Relaxed structures from a DFT study of the aqueous equilibrium [WO2(C2H4O2)2(OH)2] ⇌ [WO2(C2H3O2)2(OH)(H2O)]⁻ + H⁺; ligand, in any protonation state: acetate

They can include metastable forms and fragments. Learned potentials proposed many of the starting structures.

A dissolved species (4 C, 10 H, 8 O and 1 W atoms, singlet), relaxed in B3LYP-D4 in a continuum of water:
23
pbc="F F F"
W -0.732 -0.344 -1.807
O -1.207 1.044 -0.042
C -0.712 1.326 1.063
C -1.201 2.47 1.883
O 0.291 0.652 1.562
H -1.21 2.203 2.948
H -2.194 2.787 1.544
H -0.491 3.304 1.751
O 0.421 -1.175 -0.322
C 0.745 -2.452 -0.123
C 1.59 -2.67 1.101
O 0.376 -3.347 -0.87
H 1.012 -2.376 1.992
H 2.479 -2.022 1.059
H 1.888 -3.722 1.184
O -2.184 -1.218 -1.455
O 1.163 0.99 -1.664
O -0.041 -1.192 -3.142
O -1.361 1.204 -2.746
H 0.522 -0.097 0.937
H 0.999 1.948 -1.695
H 1.749 0.842 -0.903
H -1.904 1.845 -2.257

A dissolved species (4 C, 8 H, 7 O and 1 W atoms, singlet), relaxed in B3LYP-D4 in a continuum of water:
20
pbc="F F F"
W -1.079 -1.677 0.021
O 0.837 -0.376 0.228
C 1.808 -0.242 -0.538
C 2.916 0.713 -0.252
O 1.91 -0.912 -1.658
H 2.929 0.973 0.813
H 3.879 0.295 -0.573
H 2.729 1.626 -0.842
O -1.632 0.028 1.376
C -1.864 0.768 0.376
C -2.275 2.189 0.471
O -1.678 0.195 -0.766
H -2.666 2.413 1.47
H -1.378 2.806 0.287
H -3.011 2.424 -0.31
O -0.238 -2.596 1.447
O -0.374 -2.24 -1.477
O -2.63 -2.42 0.083
H 1.107 -1.502 -1.769
H 0.711 -2.465 1.612

A dissolved species with 12 outer waters (4 C, 32 H, 19 O and 1 W atoms, singlet), relaxed in B3LYP-D4 in a continuum of water:
56
pbc="F F F"
W -0.478 -1.641 0.654
O 0.655 0.312 -0.039
C 1.346 0.525 -1.052
C 1.968 1.848 -1.336
O 1.572 -0.407 -1.938
H 1.706 2.575 -0.56
H 3.061 1.724 -1.389
H 1.627 2.197 -2.323
O -1.535 0.084 1.546
C -2.16 0.35 0.468
C -3.024 1.541 0.297
O -1.927 -0.474 -0.485
H -3.767 1.369 -0.491
H -3.497 1.812 1.248
H -2.366 2.372 -0.013
O 0.859 -1.664 1.916
O 0.193 -2.349 -0.807
O -1.592 -2.816 1.251
H 1.113 -1.254 -1.653
H 1.886 -1.482 1.704
O -2.131 1.647 3.822
H -1.833 2.506 3.446
H -1.875 1.009 3.126
O -1.402 0.36 -3.15
H -1.592 0.067 -2.236
H -0.857 1.155 -3.041
O -1.009 3.843 2.486
H -1.488 3.935 1.647
H -0.238 3.267 2.273
O 1.058 1.998 2.146
H 0.789 1.425 1.396
H 0.848 1.477 2.937
O 3.746 1.377 1.728
H 4.007 1.786 0.889
H 2.829 1.699 1.891
O -4.821 1.197 3.62
H -3.865 1.443 3.709
H -5.241 1.966 3.206
O 3.276 -1.299 1.452
H 3.52 -1.574 0.53
H 3.486 -0.331 1.514
O 3.1 -4.154 -2.412
H 2.199 -3.989 -2.792
H 3.66 -4.374 -3.172
O 4.036 -1.935 -1.094
H 3.696 -2.751 -1.542
H 3.626 -1.21 -1.592
O -4.86 -1.026 1.944
H -4.905 -0.705 1.032
H -4.852 -0.21 2.498
O -0.019 -1.446 -4.745
H -0.487 -0.808 -4.154
H 0.8 -0.993 -4.998
O 0.516 -3.7 -3.216
H 0.275 -3.352 -2.333
H 0.366 -2.926 -3.81

A dissolved species with 12 outer waters (4 C, 32 H, 19 O and 1 W atoms, singlet), relaxed in B3LYP-D4 in a continuum of water:
56
pbc="F F F"
W -2.433 -0.423 0.396
O -0.884 1.319 0.116
C -0.135 1.56 -0.847
C 0.946 2.581 -0.778
O -0.232 0.906 -1.977
H 1.869 2.057 -0.479
H 1.113 3.04 -1.761
H 0.71 3.336 -0.018
O -2.917 1.103 1.933
C -3.6 1.782 1.105
C -4.334 3.019 1.466
O -3.63 1.298 -0.084
H -5.406 2.768 1.52
H -3.999 3.402 2.437
H -4.205 3.772 0.675
O -1.029 -1.137 1.367
O -2.105 -0.791 -1.293
O -3.747 -1.456 0.84
H -0.947 0.201 -1.899
H -0.022 -0.97 1.092
O -0.452 -3.033 -2.124
H -1.033 -2.32 -1.796
H -0.232 -2.767 -3.048
O 0.199 1.954 2.755
H -0.194 1.835 1.869
H -0.218 1.242 3.297
O 2.106 -2.379 -1.31
H 1.195 -2.708 -1.517
H 2.244 -1.678 -1.991
O 2.561 0.605 2.7
H 3.355 1.159 2.659
H 1.784 1.225 2.71
O 0.496 -2.202 -4.594
H -0.118 -1.737 -5.181
H 1.085 -1.5 -4.227
O 4.159 1.133 -4.127
H 4.807 1.316 -3.428
H 3.883 2.01 -4.436
O 1.795 -1.174 4.655
H 2.114 -0.912 5.532
H 2.206 -0.533 4.029
O 1.313 -0.698 0.649
H 1.735 -1.36 0.046
H 1.952 -0.374 1.321
O 2.055 -0.39 -3.226
H 2.799 0.177 -3.543
H 1.396 0.215 -2.84
O -0.789 -0.281 4.098
H 0.082 -0.654 4.368
H -0.979 -0.704 3.238
O -6.353 -0.306 1.365
H -5.481 -0.706 1.181
H -6.318 0.553 0.918
O 4.007 -4.355 -1.589
H 4.494 -4.372 -0.752
H 3.329 -3.646 -1.47

A dissolved species with 12 outer waters (4 C, 34 H, 20 O and 1 W atoms, singlet), relaxed in B3LYP-D4 in a continuum of water:
59
pbc="F F F"
W 0.127 1.628 1.235
O 2.342 0.951 1.207
C 2.906 -0.157 1.167
C 4.374 -0.313 1.379
O 2.241 -1.258 0.933
H 4.542 -1.023 2.204
H 4.839 0.653 1.603
H 4.82 -0.752 0.473
O 0.73 1.943 -0.968
C 0.675 1.249 -1.999
C 0.97 1.81 -3.348
O 0.334 -0.011 -1.96
H 0.005 2.009 -3.845
H 1.516 1.076 -3.957
H 1.528 2.749 -3.262
O 0.989 3.302 1.324
O -1.513 2.099 0.868
O 0.074 1.215 2.924
O -0.026 -0.251 0.511
H 1.029 3.97 0.571
H 1.252 -1.009 0.774
H -0.85 -0.791 0.762
H 0.133 -0.252 -0.973
O 0.329 -5.077 2.163
H 1.212 -4.631 2.149
H 0.104 -5.215 1.231
O -2.21 -3.287 -1.197
H -1.463 -3.896 -1.3
H -2.096 -2.618 -1.914
O 1.089 5.159 -0.539
H 1.968 5.182 -0.948
H 0.456 5.019 -1.292
O -2.083 -1.741 1.053
H -1.827 -2.261 1.863
H -2.118 -2.374 0.293
O 2.72 -3.727 2.28
H 2.641 -2.901 1.764
H 3.486 -4.187 1.904
O -1.21 -3.038 3.25
H -0.702 -3.798 2.879
H -0.513 -2.408 3.553
O -3.764 0.396 0.641
H -3.089 1.09 0.785
H -3.272 -0.431 0.85
O -3.772 0.679 -2.134
H -3.817 0.493 -1.166
H -3.165 -0.004 -2.495
O -0.708 4.828 -2.561
H -1.36 4.132 -2.287
H -0.275 4.474 -3.352
O -2.504 3.075 -1.565
H -2.133 2.793 -0.704
H -2.925 2.254 -1.916
O 0.817 -1.271 3.994
H 1.573 -1.573 3.467
H 0.595 -0.389 3.625
O -1.956 -1.263 -3.07
H -1.971 -1.49 -4.013
H -1.093 -0.831 -2.916

A dissolved species with 12 outer waters (4 C, 34 H, 20 O and 1 W atoms, singlet), relaxed in B3LYP-D4 in a continuum of water:
59
pbc="F F F"
W -0.976 -0.157 1.058
O 0.993 -0.816 2.016
C 1.457 -1.9 2.418
C 2.704 -1.951 3.234
O 0.865 -3.035 2.179
H 2.41 -1.816 4.29
H 3.371 -1.126 2.956
H 3.204 -2.922 3.135
O 0.404 -0.483 -0.764
C 0.565 -1.398 -1.592
C 1.423 -1.22 -2.798
O -0.023 -2.555 -1.466
H 1.977 -2.143 -3.018
H 2.104 -0.371 -2.662
H 0.758 -1.011 -3.653
O 0.008 1.46 1.052
O -2.269 0.288 -0.027
O -1.72 -0.118 2.631
O -1.088 -2.149 0.814
H 0.83 1.674 1.618
H 0.017 -2.839 1.636
H -1.993 -2.555 0.999
H -0.552 -2.544 -0.591
O -3.439 -3.279 1.11
H -3.417 -4.066 1.675
H -3.497 -3.62 0.178
O 0.954 2.625 4.824
H 1.549 2.717 5.583
H 0.537 1.734 4.93
O -3.429 -3.911 -1.53
H -3.332 -2.966 -1.827
H -2.582 -4.331 -1.743
O 2.096 2.202 2.367
H 1.767 2.46 3.262
H 2.271 3.035 1.864
O 2.422 4.309 0.624
H 3.354 4.367 0.317
H 1.936 3.86 -0.101
O -1.629 1.949 -2.293
H -0.742 2.289 -2.047
H -1.897 1.418 -1.517
O -1.807 -0.119 -4.121
H -1.67 0.679 -3.557
H -2.397 0.172 -4.851
O 0.882 2.735 -1.212
H 1.526 2.157 -1.648
H 0.576 2.217 -0.428
O -3.323 -1.296 -2.15
H -2.791 -0.953 -2.91
H -2.997 -0.788 -1.38
O -0.213 0.136 4.984
H 0.499 -0.519 4.92
H -0.737 0.01 4.162
O -3.523 0.672 -6.192
H -4.199 -0.001 -6.372
H -3.069 0.789 -7.042
O 5.098 4.515 -0.148
H 5.549 3.656 -0.139
H 5.208 4.835 -1.058

A dissolved species (4 C, 9 H, 8 O and 1 W atoms, charge -1, singlet), relaxed in B3LYP-D4 in a continuum of water:
22
pbc="F F F"
W 1.306 -1.3 0.345
O -0.536 -0.562 1.242
C -1.791 -0.499 0.966
C -2.67 0.085 2.044
O -2.278 -0.878 -0.122
H -2.396 1.143 2.187
H -3.731 0.016 1.775
H -2.486 -0.432 2.997
O 0.815 0.86 -2.379
C 1.217 1.357 -1.318
C 1.607 2.806 -1.205
O 1.333 0.678 -0.211
H 1.489 3.321 -2.166
H 0.983 3.29 -0.439
H 2.653 2.874 -0.866
O 2.565 -1.701 -0.789
O -0.115 -1.451 -1.444
O 2.135 -1.073 1.857
O 0.574 -3.047 0.693
H -1.037 -1.266 -1.089
H 0.238 -3.547 -0.068
H 0.124 -0.673 -2.012

A dissolved species (4 C, 7 H, 7 O and 1 W atoms, charge -1, singlet), relaxed in B3LYP-D4 in a continuum of water:
19
pbc="F F F"
W -0.657 -1.412 -1.251
O 0.726 -0.646 0.261
C 1.995 -0.425 0.271
C 2.562 0.103 1.563
O 2.73 -0.623 -0.723
H 2.277 -0.564 2.391
H 3.653 0.196 1.512
H 2.115 1.089 1.769
O -1.056 0.92 -1.185
C -1.816 0.722 -0.203
C -2.532 1.804 0.528
O -1.94 -0.508 0.178
H -3.572 1.503 0.716
H -2.492 2.745 -0.032
H -2.041 1.937 1.506
O -1.873 -1.509 -2.493
O 0.85 -1.268 -2.382
O -0.636 -2.996 -0.54
H 1.706 -1.067 -1.885

A dissolved species (4 C, 7 H, 7 O and 1 W atoms, charge -1, singlet), relaxed in B3LYP-D4 in a continuum of water:
19
pbc="F F F"
W 0.708 -1.981 -0.184
O 0.333 -1.096 1.789
C 1.128 -0.103 1.631
C 1.292 0.93 2.691
O 1.726 -0.049 0.516
H 0.421 1.605 2.64
H 2.206 1.514 2.531
H 1.293 0.459 3.684
O -0.86 -0.24 -0.5
C -1.12 0.38 -1.547
C -2.14 1.471 -1.584
O -0.505 0.132 -2.671
H -1.605 2.436 -1.6
H -2.737 1.405 -2.504
H -2.781 1.429 -0.696
O 2.036 -2.979 0.366
O -0.689 -3.044 -0.157
O 1.098 -1.655 -1.905
H 0.195 -0.615 -2.499

A dissolved species (4 C, 9 H, 8 O and 1 W atoms, charge -1, singlet), relaxed in B3LYP-D4 in a continuum of water:
22
pbc="F F F"
W 0.805 1.64 1.208
O -0.933 0.176 0.493
C -1.693 0.22 -0.486
C -2.758 -0.805 -0.708
O -1.593 1.147 -1.404
H -3.005 -1.31 0.233
H -2.362 -1.55 -1.419
H -3.65 -0.348 -1.159
O 1.955 0.324 -0.025
C 2.2 -0.853 -0.502
C 1.238 -1.974 -0.18
O 3.189 -1.059 -1.227
H 1.701 -2.947 -0.389
H 0.348 -1.863 -0.818
H 0.904 -1.922 0.863
O 0.889 0.219 2.528
O -0.534 2.569 1.833
O 2.202 2.527 1.731
O 0.503 2.396 -0.633
H -0.788 1.744 -1.185
H 0.187 -0.449 2.499
H 1.195 2.116 -1.254

A dissolved species (4 C, 9 H, 8 O and 1 W atoms, charge -1, singlet), relaxed in B3LYP-D4 in a continuum of water:
22
pbc="F F F"
W -0.023 1.554 -1.128
O -0.581 0.598 0.738
C -1.647 0.601 1.466
C -1.595 -0.257 2.703
O -2.666 1.267 1.183
H -2.53 -0.194 3.273
H -1.405 -1.302 2.41
H -0.75 0.064 3.332
O 1.473 0.164 -0.898
C 1.647 -1.113 -0.718
C 3.051 -1.513 -0.358
O 0.733 -1.944 -0.831
H 3.748 -1.133 -1.12
H 3.322 -1.04 0.599
H 3.139 -2.603 -0.274
O -1.788 2.261 -1.073
O -1.17 -0.404 -1.742
O 0.263 1.804 -2.83
O 0.889 2.818 -0.349
H -0.581 -1.155 -1.442
H -2.282 2.013 -0.236
H -1.246 -0.489 -2.705

A dissolved species (4 C, 7 H, 7 O and 1 W atoms, charge -1, singlet), relaxed in B3LYP-D4 in a continuum of water:
19
pbc="F F F"
W -1.241 0.511 1.509
O -0.444 0.799 -0.504
C 0.266 1.72 -1.059
C 0.645 1.482 -2.498
O 0.636 2.752 -0.456
H -0.257 1.255 -3.086
H 1.301 0.598 -2.548
H 1.165 2.35 -2.922
O -1.198 -1.452 0.71
C 0.056 -1.715 0.898
C 0.614 -3.024 0.46
O 0.735 -0.805 1.435
H 1.631 -3.162 0.845
H -0.044 -3.841 0.792
H 0.631 -3.038 -0.642
O -1.441 -0.017 3.156
O -0.307 2.114 1.87
O -2.844 0.934 0.993
H 0.095 2.539 1.047

A dissolved species (4 C, 9 H, 8 O and 1 W atoms, charge -1, singlet), relaxed in B3LYP-D4 in a continuum of water:
22
pbc="F F F"
W -0.218 0.897 1.737
O 0.229 1.549 -0.185
C 1.361 1.953 -0.705
C 1.344 2.039 -2.212
O 2.356 2.241 -0.035
H 0.497 2.66 -2.54
H 2.285 2.454 -2.594
H 1.189 1.03 -2.625
O -0.977 -0.977 0.313
C -0.312 -1.937 -0.103
C -0.879 -2.976 -1.018
O 0.944 -2.108 0.231
H -0.782 -3.966 -0.545
H -0.29 -2.997 -1.949
H -1.93 -2.763 -1.241
O -2.04 1.363 1.156
O -1.013 -0.178 3.157
O 0.21 2.349 2.576
O 1.266 -0.092 1.742
H -2.528 0.749 0.587
H 1.214 -1.343 0.862
H -1.925 0.054 3.391

A dissolved species (4 C, 9 H, 8 O and 1 W atoms, charge -1, singlet), relaxed in B3LYP-D4 in a continuum of water:
22
pbc="F F F"
W 0.147 1.873 -0.591
O -1.367 0.334 -0.203
C -1.814 -0.676 -0.859
C -3.015 -1.372 -0.273
O -1.292 -1.083 -1.925
H -3.827 -0.642 -0.131
H -2.751 -1.764 0.722
H -3.355 -2.192 -0.916
O 1.155 0.521 0.81
C 2.039 -0.406 0.713
C 2.551 -0.976 2.011
O 2.46 -0.837 -0.387
H 1.713 -1.449 2.547
H 2.928 -0.161 2.648
H 3.342 -1.715 1.837
O 0.824 0.365 -1.946
O -0.864 2.514 -1.853
O 1.631 2.766 -0.741
O -0.571 2.71 0.977
H 0.045 -0.272 -2.099
H -1.527 2.636 1.135
H 1.548 -0.177 -1.475
